Calculated properties

SevenNet-l3i5 (machine-learned potential) predicts that orthorhombic Ga9Cu2Ca3 (Immm) has a heat of formation of -0.4 eV/atom. PET-MAD-S 1.6+D3(BJ) (machine-learned potential) gives tetragonal ordered In0.8Al0.2Sb (I-4m2) a heat of formation of -0.2 eV/atom. PET-OMat-S (machine-learned potential) predicts that tetragonal PtMn2Cr (P4/mmm) has a heat of formation of -0.2 eV/atom. vdW-DF2 gives InAlPSb (P3m1) (remark: doubtful: it includes the strain energy of another functional's geometry) a heat of formation of -0.3 eV/atom. mBEEF predicts that monoclinic In2Y7Se3 (C2/m) (remark: doubtful: it includes the strain energy of another functional's geometry) has a heat of formation of -1.1 eV/atom. optB88-vdW gives a sheet of Hf4ZrS4Se6 (Cm) (1 layer) (remark: doubtful: it includes the strain energy of another functional's geometry) a heat of formation of -1.5 eV/atom. DFT (r2SCAN) predicts that ScGaNb2O8 (P-1) has a heat of formation of -3.0 eV/atom. PET-OMat-S (machine-learned potential) gives arsenopyrite-type FeAsTe a heat of formation of -0.3 eV/atom. r2SCAN+SOC gives tetragonal IrV8 (I4/mmm) (remark: doubtful: it includes the strain energy of another functional's geometry) a heat of formation of -0.3 eV/atom. r2SCAN+rVV10 predicts that tetragonal BiAlSr2O6 (I4/m) has a heat of formation of -2.6 eV/atom. r2SCAN+D3(BJ) predicts that InGaAs2 (Pmc21) has a heat of formation of -0.4 eV/atom. DFT (LDA) predicts that tetragonal IrRuLaB2 (I-4m2) (remark: doubtful: it includes the strain energy of another functional's geometry) has a heat of formation of -0.5 eV/atom. r2SCAN+D4 gives monoclinic In2Se5 (C2/m) (remark: doubtful: it includes the strain energy of another functional's geometry) a heat of formation of -0.4 eV/atom. DFT (LDA) gives orthorhombic Y2GeAs (Cmcm) (remark: doubtful: it includes the strain energy of another functional's geometry) a heat of formation of -1.3 eV/atom. rVV10 gives a 2D sheet of monoclinic Pt2SnO6 (C2/m) (1 layer) a heat of formation of -0.9 eV/atom. DFT (r2SCAN) gives La5TlSeS3 (Cm) a heat of formation of -2.0 eV/atom. AM05 predicts that cubic Cr4WSc (F-43m) (remark: doubtful: it includes the strain energy of another functional's geometry) has a heat of formation of 0.1 eV/atom. hybrid DFT (HSE06) predicts that ZrIrPdAl (F-43m) (remark: doubtful: it includes the strain energy of another functional's geometry) has a heat of formation of -1.0 eV/atom. DFT (PBEsol) gives rhombohedral ordered Hf1.5Zr0.5Se3 (R-3) a heat of formation of -1.3 eV/atom. DFT (PBEsol) predicts that monoclinic Zr4BTe4 (C2/m) has a heat of formation of -0.9 eV/atom. DFT (PBEsol) gives trigonal Bi2La3Te (P-3m1) a heat of formation of -1.3 eV/atom. DFT (r2SCAN) gives tetragonal Zn4PtLa5 (P4/mmm) a heat of formation of -0.5 eV/atom. DFT (PBEsol) gives hexagonal Sn2Ni4YLa (P-6m2) a heat of formation of -0.5 eV/atom. DFT (LDA) gives CoPtNi2Si5 (P3m1) (remark: doubtful: it includes the strain energy of another functional's geometry) a heat of formation of -0.5 eV/atom. PET-OMat-S (machine-learned potential) predicts that tetragonal GaAl7In2Au6Ca4 (I-42m) has a heat of formation of -0.5 eV/atom. PET-OMAD-S (machine-learned potential) predicts that rhombohedral LuLiTe2 (R-3m) has a heat of formation of -1.1 eV/atom. DFT (r2SCAN) gives monoclinic In2Sc2K3CsO8 (C2/m) a heat of formation of -2.4 eV/atom. GAM predicts that Bi3Se3O (P63/m) (remark: doubtful: it includes the strain energy of another functional's geometry) has a heat of formation of -0.4 eV/atom. r2SCAN+rVV10 predicts that monoclinic Pd2CrO6 (C2/m) has a heat of formation of -1.0 eV/atom. rVV10 predicts that a 2D sheet of monoclinic Sn3TiS2Se6 (Cm) (1 layer) has a heat of formation of -0.4 eV/atom. vdW-DF-cx gives tetragonal RhFe2Zr3 (P4/mmm) (remark: doubtful: it includes the strain energy of another functional's geometry) a heat of formation of -0.4 eV/atom. PBEsol+D3(BJ) gives orthorhombic GaZnNO (Pmc2_1) (remark: doubtful: it includes the strain energy of another functional's geometry) a heat of formation of -1.0 eV/atom.